First-principles data

formula & symmetry & system & functional & remark & computed band gap [eV] & lab value \\
\hline
(110) ZnAgSr₂ surface & P4/mmm, #123 & thickness t = 10.9 Å & DFT-PBEsol & - & 0.00 & - \\
ordered Ba₁.₅Sr₀.₅SH₂ & Cm, #8 & - & r²SCAN-L & - & 2.23 & - \\
CrInScO₆ & Fmm2, #42 & - & TASK & - & 2.13 & - \\
(010) ZnCdMgTe₃ surface & Imm2, #44 & thickness t = 6.7 Å & HISS & - & 2.81 & - \\
Nb₂ZrBaO₈ & P-3m1, #164 & - & DFT (r2SCAN) & - & 4.58 & - \\
Mo₂TaSi₄ & Amm2, #38 & - & DFT (r2SCAN) & - & 0.00 & - \\
(110) AlIn₂As₃ surface & C222₁, #20 & thickness t = 5.6 Å & DFT-PBEsol & doubtful: the cells may differ in a second way, such as a distortion that only some of them made, so their differences needn't come from the stated change & 0.58 & - \\
TiSi & Cmmm & (100) surface, 9.0 Å film & HSEsol & - & 0.00 & bulk TiSi (Pnma): band gap 0 eV (metallic, no gap) \\
(110) HgCu₂GeS₂Se₂ surface & Fmm2, #42 & thickness t = 11.2 Å & hybrid DFT (HSE06) & - & 0.15 & - \\
CaBaAsF & - & (101) film, around 8 Å in thickness, indices relative to the ordered structure's axes, outermost Ca exchanged for Cd & hybrid DFT (HSE06) & - & 1.89 & - \\
(100) MgRb₂HF₃ surface & Immm, #71 & thickness t = 8.1 Å & DFT-PBEsol & - & 3.71 & - \\
VTi₂Si₂Ge & Cmmm, #65 & - & vdW-DF2 & - & 0.00 & - \\
(110) CrV₂Ti surface & P4/mmm, #123 & thickness t = 8.3 Å & DFT (r2SCAN) & - & 0.00 & - \\
(100) Nb₂Se surface & C2/m, #12 & thickness t = 13.9 Å & DFT (r2SCAN) & - & 0.00 & - \\
VNaF₄ & P2₁/c, #14 & - & DFT (r2SCAN) & - & 0.71 & - \\
(001) CuNi₂ surface & C2/c, #15 & thickness t = 4.0 Å & HSEsol & - & 0.00 & - \\
ordered ZnSn₀.₂₅Si₀.₇₅P₂ & C2, #5 & - & DFT (r2SCAN) & - & 1.57 & - \\
ordered In₀.₆₂₅Ga₀.₃₇₅Te₀.₅Se₀.₅ & Cm, #8 & sheet, layer count 1 & HSE06+D3(BJ) & - & 1.59 & - \\
VSe₅ & Cmcm, #63 & sheet, layer count 1 & rVV10 & - & 0.00 & - \\
Y₅La₃Ge₃Se₅ & Cm, #8 & - & DFT (r2SCAN) & - & 0.00 & - \\
(10-11) Co₂Y₃ surface & P-3m1, #164 & thickness t = 9.8 Å & DFT-PBEsol & - & 0.00 & - \\
AuTa & - & (101) film, thickness ≈ 12 Å, indexed as {111} in the underlying cubic cell, V substituted for the outermost Ta & HISS & - & 0.00 & - \\
(11-20) ordered Cr₂In₀.₅Al₀.₅C surface & P-6m2, #187 & thickness t = 4.3 Å & DFT-PBEsol & - & 0.00 & - \\
(100) SrLi₂AsH surface & Cmcm, #63 & thickness t = 6.3 Å & hybrid DFT (HSE06) & - & 2.00 & - \\
ordered Zn₂S₀.₅Se₀.₅Po & I-42m, #121 & - & hybrid DFT (HSE06) & - & 1.02 & - \\
Pb7GaSn & P312 & - & OFR2 & - & 0.00 & - \\
(100) MnPdLaGe₂ surface & I-4m2, #119 & thickness t = 6.4 Å & DFT-PBEsol & - & 0.00 & - \\
ordered SrNi₂Ge₀.₅Si₀.₅ & P-3m1, #164 & - & HISS & - & 0.00 & - \\
Al₂GaLaO₆ & P-1, #2 & - & rMS-RPBEl & - & 4.01 & - \\
ordered Cr₂Mo₀.₅W₀.₅S₂Se₄ & Cm, #8 & - & rVV10 & doubtful: the cells may be in different spin or electronic states, so their differences needn't come from the stated change & 0.53 & - \\
AlInS2 & Pmn21 & - & hybrid DFT (HSE06) & - & 2.48 & - \\
HgCu₂SiS₄ & Pmn2₁, #31 & - & evGW0@r²SCAN & - & 1.26 & - \\